Computed values

amorphous 4:1:1 indium-gallium-zinc oxide, Zn atom (bonded to 5 O; 2.97 Å from the defect) at interstitial H (charge -1; as H on metal; nearest metals In at 1.8 Å, In at 2.1 Å, Zn at 3.0 Å, In at 3.1 Å and In at 3.4 Å) by HSE06 on r²SCAN geometries (remark: such values missed their lab check; a learned potential made the glass; usually not the lowest form at this charge) -> QCC C_Q for Zn-67 20.8 MHz
MFM capacitor at V = 0 (film: Pca21 ZrO2 (111), both electrodes: Ru (0001)), 6 cation planes thick, hcp Ru strained to fit the film, abrupt single-domain model, polarization counted from cubic fluorite, with 1/2 H added for each outermost cation at its top interface, polarized toward the top interface by RPBE on r²SCAN+rVV10 geometries (remark: not checked against measurements) -> top-interface CBO shift from the stoichiometric-interface value -0.11 eV
4H-silicon carbide, P replacing Si complexed with Sc replacing Si (P_Si–Sc_Si), 4H polytype, charge +1, spin 1/2, on the quasi-cubic site of Si and the quasi-cubic site of Si, about C1 symmetry, nucleus: Si with 4 C at 1.87 to 1.88 Å, 1.87 Å from the atom with the most spin by hybrid DFT (HSE06) (remark: the isotropic part lacks core polarization) -> ²⁹Si HFC Axx (principal value of smallest magnitude) 25.3 MHz, ²⁹Si principal hyperfine coupling constant (intermediate in magnitude) 26.6 MHz, ²⁹Si principal hyperfine coupling constant of largest magnitude 27.9 MHz
solution-phase reaction CH3COOH + SiF3(OSiH3) → SiF3(OC(O)(CH3)) + SiH3(OH) (solvent: water), undissociated molecules at 1 mol/L in pure water, no explicit solvent by PBE0-D3(BJ)/SMD//B3LYP-D4 (remark: checked against only a few measurements) -> Gibbs free energy of reaction at 25 °C 43.6 kJ mol⁻¹
a-SiO2 slab carrying 1.4 free OH per nm² of surface, etch step (*O)3Si(OH) + HF(g) + H2O(g) → (*O)2SiF(OH) + *OH + H2O(g) (HF breaking the Si-O back bond, with H2O as the proton's relay), at the Si that starts bonded to O at 1.62, O at 1.64, O at 1.64 and O at 1.66 Å, whose 1.66 Å bond breaks, 1.45 nm² cell by HSE06-D3(BJ)//r²SCAN+rVV10 with a ωB97M-V cluster correction (remark: r2SCAN+rVV10 missed its lab check on barriers; a lower path may exist; one patch of a glass that a learned potential made; one site of one small amorphous model; the saddle covers only part of the step; the surface is metastable, as it has a lower form) -> barrier height ΔE‡ above the adsorbed pre-reaction complex 0.48 eV, barrier height relative to the separated reactants -0.62 eV, E(TS) − E(adsorbed products) 2.15 eV, overall activation energy (maximum energy rise from any state to any later state, desorption included) 0.60 eV
Si0.5Ge0.5(100)-(2×1), with one Cl on each dimer atom, etch step (*Ge)2(*SiCl)GeCl + Cl(g) → Ge-Cl-Si, with the radical bridging the two atoms whose bond has parted (Cl• breaking the Ge-Si dimer bond, from the Ge side), at a site where one Ge atom starts bonded to Cl at 2.16, Ge at 2.44, Ge at 2.45, Si at 2.47 Å, 1.22 nm² cell by rev-vdW-DF2//r²SCAN+rVV10 (remark: not checked against measurements; its electronic state is in doubt; one random arrangement of the alloy; other bonds change too; without the halogen atom's spin-orbit coupling) -> energy of the product relative to the separated reactants -1.59 eV
diffusion of the pair of substitutional S and a vacancy on Al sites along the Σ3 (112)[1-10] symmetric tilt grain boundary in L12 Al3Sc by RPBE (remark: not checked against measurements) -> energy of the defect at the boundary minus that of the same defect in bulk Al3Sc -1.50 eV
wurtzite aluminum nitride (P63mc, No. 186), Mg replacing Al complexed with Ti replacing Al (Mg_Al–Ti_Al), charge +1, spin 1/2, about Cs symmetry, nucleus: N with 4 Al at 1.89 to 1.90 Å, 2.91 Å from the atom with the most spin by PBEsol on HSE06 geometries -> ¹⁴N Fermi contact hyperfine constant 1.50 MHz, ¹⁴N dipolar HFCC A_dip (A∥ = A_iso + 2A_dip) 3.19 MHz, e²Qq/h (¹⁴N) 0.37 MHz, Voronoi spin population of the atom 0.061 electrons
polar-oriented GaN with SiO2 overlayers, Ga atom (bonded to 3 O at 1.77 to 1.95 Å and 1 N at 1.95 Å; 2.4 Å from the defect's centre; 1.2 Å into the amorphous SiO2 from the interface at the N face (000-1) of GaN) at interstitial H (charge +1; 3.4 Å into the amorphous SiO2 from the interface at the N face (000-1) of GaN) in a stack by PBEsol ΔSCF on HSE06 geometries (remark: atoms' shifts narrowly missed their lab check; one small model of the interface; includes this model's interface dipole) -> Ga 2p XPS chemical shift relative to the average binding energy inside defect-free GaN 1.12 eV, initial-state (IS) core-level shift ΔEIS of Ga 2p, with the mean binding energy inside the defect-free GaN taken as zero 0.41 eV, Ga 2p final-state shift vs. the average peak position in the interior of the pristine GaN 0.71 eV
shorted capacitor of wurtzite Al0.67Sc0.33N (0001) on Pt(111) and under Hf-ended HfN(111), 8 cation planes thick, ordered alloy with zigzag chains of the rarer cation, fcc Pt and rock-salt HfN strained to fit the film, abrupt single-domain model by TASK on r²SCAN+rVV10 geometries (remark: not checked against measurements) -> ferroelectric modulation of the two-interface mean electron barrier (P↑ minus P↓) -0.59 eV
SnCl4 + Si2Cl6 → Sn(SiCl3)Cl3 + SiCl4 (silylation, gas phase) by PBE0-D3(BJ)//ωB97X-D3(BJ) (remark: not checked against measurements) -> enthalpy change of the reaction at 298 K -39.4 kJ mol⁻¹
hexagonal lanthanum(III) oxide, Si replacing La complexed with Y replacing La (Si_La–Y_La), charge 0, spin 1/2, about Cs symmetry, nucleus: La with 7 O at 2.35 to 2.76 Å, 3.98 Å from the atom with the most spin, mean of 2 alike by hybrid DFT (HSE06) (remark: this charge is never the stable one; the isotropic part lacks core polarization) -> A_iso(¹³⁹La) 25.3 MHz, anisotropic HF constant b of ¹³⁹La (defined by A∥ = a + 2b) -0.45 MHz